formula; symmetry; case; method; change in volume [%]
trigonal BaSi2; P-3m1; at 2 GPa; r2SCAN; -3.493